Computed values

formula & system & method & remark & result \\
\hline
reaction of AlCl3 with CH3CH2OH to form Al(CH3CH2O)Cl2 and HCl in the gas phase & - & PBE0-D3(BJ)//ωB97X-D3(BJ) & - & reaction enthalpy at 298 K 17.4 kJ/mol \\
gas-phase ligand exchange MoOF4 + Al(N(CH3)2)3 → MoO(N(CH3)2)F3 + Al(N(CH3)2)2F & - & PBE0-D3(BJ)//ωB97X-D3(BJ) & not checked against measurements & reaction enthalpy at 298 K -101.4 kJ/mol \\
the gas-phase reaction MoO2(acac)2 + SiH(NH2)3 → MoH(O)(OSi(NH2)3)(acac)2 & second reactant: a molecular model of a hydride on nitride; surface modeled: silicon nitride; acac: acetylacetonate & PW6B95-D3(BJ)//ωB97X-D3(BJ) & not checked against measurements; a species has a lower, rearranged form & reaction enthalpy at 298 K -41.1 kJ/mol \\
vapor-phase conversion of Sn(CH3)4 to Sn(N(CH3)2)(CH3)3 by ligand exchange with SiH3N(CH3)2 (byproduct SiH3CH3) & - & CCSD(T)//ωB97X-D3(BJ) & not checked against measurements & reaction enthalpy at 298 K 27.8 kJ/mol \\
gas-phase redistribution reaction SiH2(CH3)2 + SiH4 → 2 SiH3CH3 & - & PW6B95-D3(BJ)//ωB97X-D3(BJ) & not checked against measurements & reaction enthalpy at 298 K 1.9 kJ/mol \\
vapor-phase conversion of CoCl2 and AlI3 into CoClI and AlClI2 by exchange of ligands & - & r2SCAN-D4//ωB97X-D3(BJ) & not checked against measurements & reaction enthalpy at 298 K -28.2 kJ/mol \\
reaction of CuCl with HBr to form CuBr and HCl in the gas phase & - & CCSD(T)//ωB97X-D3(BJ) & the same calculation in ωB97M-V missed its lab check on transition metals' reaction enthalpies & reaction enthalpy at 298 K -23.3 kJ/mol \\
gas-phase insertion SiH(N(CH3)2)3 + SiF2 → CH3N(CH3)Si(N(CH3)2)(SiHF2)N(CH3)CH3 & - & PBE0-D3(BJ)//ωB97X-D3(BJ) & - & reaction enthalpy at 298 K -136.7 kJ/mol \\
homogeneous gas reaction RhF6 + GeH3 → RhF5 + GeH3F (abstraction route) & - & CCSD(T)//ωB97X-D3(BJ) & the same calculation in ωB97M-V missed its lab check on transition metals' reaction enthalpies & reaction enthalpy at 298 K -362.8 kJ/mol \\
reaction of SnCl2F2 with HF to form SnClF3 and HCl in the gas phase & - & r2SCAN-D4//ωB97X-D3(BJ) & - & reaction enthalpy at 298 K 30.6 kJ/mol \\
homogeneous gas reaction WCl5 + GeH3 → WCl4 + GeH3Cl (abstraction route) & - & ωB97M-V//ωB97X-D3(BJ) & this method missed its lab check on transition metals' reaction enthalpies; strong spin-orbit coupling is left out & reaction enthalpy at 298 K -161.9 kJ/mol; Gibbs energy of reaction at 100 °C and 1 bar -164.5 kJ/mol; Gibbs energy of reaction at 200 °C and 1 bar -164.6 kJ/mol; Gibbs energy of reaction at 300 °C and 1 bar -164.6 kJ/mol; Gibbs energy of reaction at 400 °C and 1 bar -164.5 kJ/mol \\
reaction of Ga(CH3)(OH)2 with H2O to form Ga(OH)3 and CH4 in the gas phase & - & PW6B95-D3(BJ)//ωB97X-D3(BJ) & - & reaction enthalpy at 298 K -58.4 kJ/mol \\
gas-phase insertion TaH3Cp2 + GeH2 → TaH2(GeH3)Cp2 & - & ωB97M-V//ωB97X-D3(BJ) & this method missed its lab check on transition metals' reaction enthalpies & reaction enthalpy at 298 K -205.6 kJ/mol; Gibbs energy of reaction at 100 °C and 1 bar -147.3 kJ/mol; Gibbs energy of reaction at 200 °C and 1 bar -131.1 kJ/mol; Gibbs energy of reaction at 300 °C and 1 bar -114.9 kJ/mol; Gibbs energy of reaction at 400 °C and 1 bar -98.7 kJ/mol \\
the gas-phase protolysis MoH2(EtCp)2 + HCOOH → MoH2(EtCp)(HCOO) + EtCpH & EtCpH: 1-ethylcyclopentadiene & ωB97M-V//ωB97X-D3(BJ) & this method missed its lab check on transition metals' reaction enthalpies & reaction enthalpy at 298 K 147.7 kJ/mol; Gibbs energy of reaction at 100 °C and 1 bar 134.9 kJ/mol; Gibbs energy of reaction at 200 °C and 1 bar 131.5 kJ/mol; Gibbs energy of reaction at 300 °C and 1 bar 128.1 kJ/mol; Gibbs energy of reaction at 400 °C and 1 bar 124.7 kJ/mol \\
gas-phase reaction Ru(C2H5)Cp(CO)2 + SiF(OH)(OSiH3)2 → Ru(OSiF(OSiH3)2)Cp(CO)2 + C2H6 & second reactant: a molecular model of a silanol beside a fluoride; surface modeled: silica & PW6B95-D3(BJ)//ωB97X-D3(BJ) & not checked against measurements & reaction enthalpy at 298 K -36.8 kJ/mol \\
the gas-phase ligand exchange ZrH3F + SiH4 → ZrH4 + SiH3F & - & ωB97M-V//ωB97X-D3(BJ) & not checked against measurements & reaction enthalpy at 298 K 125.9 kJ/mol; Gibbs energy of reaction at 100 °C and 1 bar 126.0 kJ/mol; Gibbs energy of reaction at 200 °C and 1 bar 126.0 kJ/mol; Gibbs energy of reaction at 300 °C and 1 bar 126.1 kJ/mol; Gibbs energy of reaction at 400 °C and 1 bar 126.1 kJ/mol \\
gas-phase protolysis Nb((CH3)3CN)(N(CH3)2)3 + H2O2 → Nb((CH3)3CN)(N(CH3)2)2(OOH) + HN(CH3)2 & - & PBE0-D3(BJ)//ωB97X-D3(BJ) & the same calculation in ωB97M-V missed its lab check on transition metals' reaction enthalpies & reaction enthalpy at 298 K -61.9 kJ/mol \\
gas-phase reaction HfCp2Cl2 + cyclo[CH2SiH2CH2SiH2] → Hf(CH2SiH2CH2SiH2(cyclo[CHCHCHCHCH]))CpCl2 & second reactant: a molecular model of a carbosilane ring of two Si; surface modeled: a low-k organosilicate & PW6B95-D3(BJ)//ωB97X-D3(BJ) & not checked against measurements & reaction enthalpy at 298 K 59.3 kJ/mol \\
gas-phase oxidative addition Rh(EtCp) + SiH2Cl2 → RhH(SiHCl2)(EtCp) & - & PW6B95-D3(BJ)//ωB97X-D3(BJ) & the same calculation in ωB97M-V missed its lab check on transition metals' reaction enthalpies; a species has a lower, rearranged form; an atom bridges the metal and another atom in the product & reaction enthalpy at 298 K -216.2 kJ/mol \\
vapor-phase conversion of Ti(CH3)Cl3 and AlCl3 into TiCl4 and Al(CH3)Cl2 by exchange of ligands & - & PBE0-D3(BJ)//ωB97X-D3(BJ) & not checked against measurements & reaction enthalpy at 298 K -20.2 kJ/mol \\
homogeneous gas reaction RuH2(PF3)4 + CH3 → RuH(PF3)4 + CH4 (abstraction route) & - & PBE0-D3(BJ)//ωB97X-D3(BJ) & the same calculation in ωB97M-V missed its lab check on transition metals' reaction enthalpies & reaction enthalpy at 298 K -119.8 kJ/mol \\
the gas-phase ligand exchange Cu(dmap)2 + Al(CH3)3 → Cu(dmap)(CH3) + Al(dmap)(CH3)2 & dmap: 1-dimethylamino-2-propoxide & ωB97M-V//ωB97X-D3(BJ) & not checked against measurements & reaction enthalpy at 298 K -68.3 kJ/mol; Gibbs energy of reaction at 100 °C and 1 bar -73.3 kJ/mol; Gibbs energy of reaction at 200 °C and 1 bar -76.0 kJ/mol; Gibbs energy of reaction at 300 °C and 1 bar -78.9 kJ/mol; Gibbs energy of reaction at 400 °C and 1 bar -82.0 kJ/mol \\
reaction of In(NH2)F2 with NH3 to form In(NH2)2F and HF in the gas phase & - & PW6B95-D3(BJ)//ωB97X-D3(BJ) & - & reaction enthalpy at 298 K 43.6 kJ/mol \\
reaction of Hf(OH)I3 with H2O to form Hf(OH)2I2 and HI in the gas phase & - & PBE0-D3(BJ)//ωB97X-D3(BJ) & the same calculation in ωB97M-V missed its lab check on transition metals' reaction enthalpies & reaction enthalpy at 298 K 10.4 kJ/mol \\